DFT results

Crystal & Space group & Method & Computed energy band gap [eV] & experiment \\
\hline
cubic cadmium(II) selenide & F$\bar{4}$3m & PBE & 0.60 & band gap = 1.7 eV (zincblende, 300 K) \\